Within r2SCAN+rVV10 + harmonic transition-state theory on rescaled r2SCAN geometries and vibrations, migration of the Ar interstitial in tantalum carbide [Fm-3m] (Ar replacing C at rest, the C atom kicked out, gas reference Ar at 1 bar, dilute, no compounds formed) (remark: not checked against measurements; the small cell strains the interstitial, raising its energy; the small cell strains the saddle, raising its energy; a lower path may have been missed) is found to have a log₁₀ of the permeability Φ (atoms m⁻¹ s⁻¹) at 100 °C of -223.0, a log₁₀ of the permeability Φ (atoms m⁻¹ s⁻¹) at 400 °C of -116.9 and a log₁₀ of the permeability Φ (atoms m⁻¹ s⁻¹) at 800 °C of -67.6.
Within r2SCAN+rVV10 + harmonic transition-state theory on rescaled r2SCAN geometries and vibrations, He migration by the interstitial mechanism in NiAl [Pm-3m] (under 1 bar of He, as if the solution stayed dilute and no compound formed) (remark: not checked against measurements; rough, as the barrier is comparable to kT) is found to have a log₁₀ of the permeability Φ (atoms m⁻¹ s⁻¹) at 100 °C of -52.2, a log₁₀ of the permeability Φ (atoms m⁻¹ s⁻¹) at 400 °C of -21.5 and a log₁₀ of the permeability Φ (atoms m⁻¹ s⁻¹) at 800 °C of -7.2.
He migration by the interstitial mechanism in CoSi2 [Fm-3m] (on the way He takes a site of Co and pushes that atom out, under 1 bar of He, as if the solution stayed dilute and no compound formed) was studied in r2SCAN+rVV10 + harmonic transition-state theory on rescaled r2SCAN geometries and vibrations (remark: not checked against measurements; one saddle of the network is mostly a move of host atoms, with an assumed prefactor), where its log₁₀ of the permeability Φ (atoms m⁻¹ s⁻¹) at 100 °C equals -45.2, its log₁₀ of the permeability Φ (atoms m⁻¹ s⁻¹) at 400 °C equals -17.8 and its log₁₀ of the permeability Φ (atoms m⁻¹ s⁻¹) at 800 °C equals -5.1.
Ar migration by the interstitial mechanism in Pd [Fm-3m] (at rest Ar takes a site of Pd and pushes that atom out, under 1 bar of Ar, as if the solution stayed dilute and no compound formed) was studied in r2SCAN+rVV10 + harmonic transition-state theory on rescaled r2SCAN geometries and vibrations (remark: not checked against measurements; run without spin, though r2SCAN would give the crystal moments; the small cell strains the interstitial, raising its energy; the small cell strains the saddle, raising its energy; a lower path may have been missed; reaching this path from the most stable site may cost more), where its log₁₀ of the permeability Φ (atoms m⁻¹ s⁻¹) at 100 °C equals -101.7, its log₁₀ of the permeability Φ (atoms m⁻¹ s⁻¹) at 400 °C equals -49.2 and its log₁₀ of the permeability Φ (atoms m⁻¹ s⁻¹) at 800 °C equals -24.9.
Within r2SCAN + harmonic transition-state theory, P migration by the interstitial mechanism in W [Pm-3n] (under 1 bar of P2, as if the solution stayed dilute and no compound formed) (remark: not checked against measurements) is found to have a log₁₀ of the permeability Φ (atoms m⁻¹ s⁻¹) at 100 °C of -29.5, a log₁₀ of the permeability Φ (atoms m⁻¹ s⁻¹) at 400 °C of -8.5 and a log₁₀ of the permeability Φ (atoms m⁻¹ s⁻¹) at 800 °C of 1.3.
Within r2SCAN + harmonic transition-state theory, migration of the Cl interstitial in dimolybdenum carbide [Pbcn] (fastest diffusion direction [001], 1 bar Cl2, dilute limit assumed, compound formation neglected) (remark: not checked against measurements; the lowest interstitial has a host atom off its site, which may take a high barrier to reach; in the undisturbed crystal it would dissolve less, bind to vacancies more strongly and perhaps move faster; the small cell strains the saddle, raising its energy; one saddle of the network is mostly a move of host atoms, with an assumed prefactor; reaching this path from the most stable site may cost more) is found to have a log₁₀ of the permeability Φ (atoms m⁻¹ s⁻¹) at 100 °C of -57.9, a log₁₀ of the permeability Φ (atoms m⁻¹ s⁻¹) at 400 °C of -24.6 and a log₁₀ of the permeability Φ (atoms m⁻¹ s⁻¹) at 800 °C of -9.1.
C migration by the interstitial mechanism in Ti2AlN [P63/mmc] (at rest C takes a site of N and pushes that atom out, in the fastest direction, within the (001) plane, under 1 bar each of CH4 and H2, as if the solution stayed dilute and no compound formed) was studied in PBEsol + harmonic transition-state theory on rescaled r2SCAN geometries and vibrations (remark: not checked against measurements; the lowest interstitial has a host atom off its site, which may take a high barrier to reach; in the undisturbed crystal it would dissolve less, bind to vacancies more strongly and perhaps move faster; reaching this path from the most stable site may cost more; beyond the dilute limit, so only a formal value), where its log₁₀ of the permeability Φ (atoms m⁻¹ s⁻¹) at 800 °C equals 12.1.
Migration of the Cl interstitial in hafnium nitride [Fm-3m] (Cl replacing N at rest, the N atom kicked out, gas reference Cl2 at 1 bar, dilute, no compounds formed) was studied in r2SCAN + harmonic transition-state theory (remark: not checked against measurements; the small cell strains the interstitial, raising its energy; the small cell strains the saddle, raising its energy), where its log₁₀ of the permeability Φ (atoms m⁻¹ s⁻¹) at 100 °C equals -109.8, its log₁₀ of the permeability Φ (atoms m⁻¹ s⁻¹) at 400 °C equals -53.1 and its log₁₀ of the permeability Φ (atoms m⁻¹ s⁻¹) at 800 °C equals -26.8.
Migration of the Br interstitial in tungsten carbide [P-6m2] (stable site: Br in place of C, C pushed out, fastest path inside the (001) plane, 1 bar partial pressure of Br2, dilute, no compound forming) was studied in r2SCAN+rVV10 + harmonic transition-state theory on rescaled r2SCAN geometries and vibrations (remark: not checked against measurements; the small cell strains the interstitial, raising its energy; the small cell strains the saddle, raising its energy; one saddle of the network is mostly a move of host atoms, with an assumed prefactor; a lower path may have been missed), where its log₁₀ of the permeability Φ (atoms m⁻¹ s⁻¹) at 100 °C equals -214.5, its log₁₀ of the permeability Φ (atoms m⁻¹ s⁻¹) at 400 °C equals -111.3 and its log₁₀ of the permeability Φ (atoms m⁻¹ s⁻¹) at 800 °C equals -63.3.
Within RPBE + harmonic transition-state theory on rescaled r2SCAN geometries and vibrations, Ar migration by the interstitial mechanism in TiSi [Pnma] (in the fastest direction, along [010], under 1 bar of Ar, as if the solution stayed dilute and no compound formed) (remark: not checked against measurements; the small cell strains the interstitial, raising its energy; the small cell strains the saddle, raising its energy; one hop wasn't confirmed by a DFT saddle, so a barrier may be higher) is found to have a log₁₀ of the permeability Φ (atoms m⁻¹ s⁻¹) at 100 °C of -140.6, a log₁₀ of the permeability Φ (atoms m⁻¹ s⁻¹) at 400 °C of -71.2 and a log₁₀ of the permeability Φ (atoms m⁻¹ s⁻¹) at 800 °C of -38.9.
Migration of the Ar interstitial in AlN2Ti [I4_1/amd] (stable site: Ar in place of N, N pushed out, fastest path inside the (001) plane, 1 bar partial pressure of Ar, dilute, no compound forming) was studied in PBEsol + harmonic transition-state theory on rescaled r2SCAN geometries and vibrations (remark: not checked against measurements; the small cell strains the interstitial, raising its energy; the small cell strains the saddle, raising its energy), where its log₁₀ of the permeability Φ (atoms m⁻¹ s⁻¹) at 100 °C equals -200.5, its log₁₀ of the permeability Φ (atoms m⁻¹ s⁻¹) at 400 °C equals -104.3 and its log₁₀ of the permeability Φ (atoms m⁻¹ s⁻¹) at 800 °C equals -59.7.
N migration by the interstitial mechanism in IrO2 [P42/mnm] (at rest N takes a site of O and pushes that atom out, under 1 bar each of NH3 and H2, as if the solution stayed dilute and no compound formed) was studied in r2SCAN + harmonic transition-state theory (remark: not checked against measurements), where its log₁₀ of the permeability Φ (atoms m⁻¹ s⁻¹) at 100 °C equals -72.0, its log₁₀ of the permeability Φ (atoms m⁻¹ s⁻¹) at 400 °C equals -29.1 and its log₁₀ of the permeability Φ (atoms m⁻¹ s⁻¹) at 800 °C equals -9.1.
Migration of the F interstitial in hafnium diboride [P6/mmm] (highest-D direction, (001) in-plane, exposed to HF and H2 each at 1 bar, Henrian behavior and no compound precipitation assumed) was studied in RPBE + harmonic transition-state theory on rescaled r2SCAN geometries and vibrations (remark: not checked against measurements), where its log₁₀ of the permeability Φ (atoms m⁻¹ s⁻¹) at 100 °C equals -84.4, its log₁₀ of the permeability Φ (atoms m⁻¹ s⁻¹) at 400 °C equals -38.9 and its log₁₀ of the permeability Φ (atoms m⁻¹ s⁻¹) at 800 °C equals -17.7.
Within PBEsol + harmonic transition-state theory on rescaled r2SCAN geometries and vibrations, migration of the S interstitial in iridium monosilicide [Pnma] (kick-out path with S replacing lattice Si, fastest axis [001], S2 pressure of 1 bar, dilute limit, compound formation neglected) (remark: not checked against measurements; one saddle of the network is mostly a move of host atoms, with an assumed prefactor) is found to have a log₁₀ of the permeability Φ (atoms m⁻¹ s⁻¹) at 100 °C of -33.5, a log₁₀ of the permeability Φ (atoms m⁻¹ s⁻¹) at 400 °C of -10.9 and a log₁₀ of the permeability Φ (atoms m⁻¹ s⁻¹) at 800 °C of -0.4.
Within r2SCAN+rVV10 + harmonic transition-state theory on rescaled r2SCAN geometries and vibrations, P migration by the interstitial mechanism in ZrN [Fm-3m] (at rest P takes a site of N and pushes that atom out, under 1 bar of P2, as if the solution stayed dilute and no compound formed) (remark: not checked against measurements; the small cell strains the saddle, raising its energy) is found to have a log₁₀ of the permeability Φ (atoms m⁻¹ s⁻¹) at 100 °C of -84.8, a log₁₀ of the permeability Φ (atoms m⁻¹ s⁻¹) at 400 °C of -39.0 and a log₁₀ of the permeability Φ (atoms m⁻¹ s⁻¹) at 800 °C of -17.7.
Migration of the Ar interstitial in rhodium silicide [Pnma] (kick-out ground state (Ar replacing Si), along [010], the fastest direction, Ar partial pressure 1 bar, assuming infinite dilution and no compound) was studied in PBEsol + harmonic transition-state theory on rescaled r2SCAN geometries and vibrations (remark: not checked against measurements; the small cell strains the interstitial, raising its energy; the small cell strains the saddle, raising its energy; one saddle of the network is mostly a move of host atoms, with an assumed prefactor; a lower path may have been missed), where its log₁₀ of the permeability Φ (atoms m⁻¹ s⁻¹) at 100 °C equals -128.6, its log₁₀ of the permeability Φ (atoms m⁻¹ s⁻¹) at 400 °C equals -64.6 and its log₁₀ of the permeability Φ (atoms m⁻¹ s⁻¹) at 800 °C equals -34.9.
P migration by the interstitial mechanism in OsAl [Pm-3m] (under 1 bar of P2, as if the solution stayed dilute and no compound formed) was studied in r2SCAN+rVV10 + harmonic transition-state theory on rescaled r2SCAN geometries and vibrations (remark: not checked against measurements), where its log₁₀ of the permeability Φ (atoms m⁻¹ s⁻¹) at 100 °C equals -25.2, its log₁₀ of the permeability Φ (atoms m⁻¹ s⁻¹) at 400 °C equals -6.0 and its log₁₀ of the permeability Φ (atoms m⁻¹ s⁻¹) at 800 °C equals 2.9.
Within r2SCAN+rVV10 + harmonic transition-state theory on rescaled r2SCAN geometries and vibrations, migration of the Cl interstitial in tantalum disilicide [P6_222] (highest-D direction, (001) in-plane, exposed to HCl and H2 each at 1 bar, Henrian behavior and no compound precipitation assumed) (remark: not checked against measurements; one saddle of the network is mostly a move of host atoms, with an assumed prefactor) is found to have a log₁₀ of the permeability Φ (atoms m⁻¹ s⁻¹) at 100 °C of -95.5, a log₁₀ of the permeability Φ (atoms m⁻¹ s⁻¹) at 400 °C of -45.4 and a log₁₀ of the permeability Φ (atoms m⁻¹ s⁻¹) at 800 °C of -22.0.
Within RPBE + harmonic transition-state theory on rescaled r2SCAN geometries and vibrations, migration of the He interstitial in AlIr [Pm-3m] (helium pressure of 1 bar, dilute limit assumed, ignoring compound formation) (remark: not checked against measurements; the real crystal is probably full of vacancies, unlike this ideal one) is found to have a log₁₀ of the permeability Φ (atoms m⁻¹ s⁻¹) at 100 °C of -72.8, a log₁₀ of the permeability Φ (atoms m⁻¹ s⁻¹) at 400 °C of -32.8 and a log₁₀ of the permeability Φ (atoms m⁻¹ s⁻¹) at 800 °C of -14.3.
Migration of the O interstitial in molybdenum mononitride [Pnma] (parallel to [010], the direction of highest diffusivity, in 1 bar H2O + 1 bar H2, treated as a dilute solid solution with no compound phases, at equilibrium O replaces one N and pushes it off its site) was studied in RPBE + harmonic transition-state theory on rescaled r2SCAN geometries and vibrations (remark: not checked against measurements; the defect's cell may have distorted, which slightly raises its energy; the lowest interstitial has a host atom off its site, which may take a high barrier to reach; in the undisturbed crystal it would dissolve less, bind to vacancies much more strongly and perhaps move faster; the small cell strains the saddle, raising its energy; one saddle of the network is mostly a move of host atoms, with an assumed prefactor; one hop wasn't confirmed by a DFT saddle, so a barrier may be higher; a lower path may have been missed; reaching this path from the most stable site may cost more), where its log₁₀ of the permeability Φ (atoms m⁻¹ s⁻¹) at 100 °C equals -59.2, its log₁₀ of the permeability Φ (atoms m⁻¹ s⁻¹) at 400 °C equals -24.0 and its log₁₀ of the permeability Φ (atoms m⁻¹ s⁻¹) at 800 °C equals -7.5.
Migration of the B interstitial in AlCTa2 [P6_3/mmc] (B on the C site with that C atom displaced, fastest direction, in the (001) plane, 1 bar each of B2H6 and H2, dilute limit, no compound formation) was studied in r2SCAN + harmonic transition-state theory (remark: not checked against measurements; the lowest interstitial has a host atom off its site, which may take a high barrier to reach; in the undisturbed crystal it would dissolve less, bind to vacancies more strongly and perhaps move faster; reaching this path from the most stable site may cost more), where its log₁₀ of the permeability Φ (atoms m⁻¹ s⁻¹) at 100 °C equals -3.0.
Migration of the Ar interstitial in AlSc [Pm-3m] (argon pressure of 1 bar, dilute limit assumed, ignoring compound formation) was studied in r2SCAN + harmonic transition-state theory (remark: not checked against measurements; the whole cell distorts at a saddle, so it may depend much on the cell's size), where its log₁₀ of the permeability Φ (atoms m⁻¹ s⁻¹) at 100 °C equals -95.3, its log₁₀ of the permeability Φ (atoms m⁻¹ s⁻¹) at 400 °C equals -45.7 and its log₁₀ of the permeability Φ (atoms m⁻¹ s⁻¹) at 800 °C equals -22.6.